Calculated properties

Nb₂SiC (space group #194), lattice parameters set to Nb₂GaC values
functional: rVV10
density of states within about 0.2 eV of the Fermi level: 0.562 states/eV per atom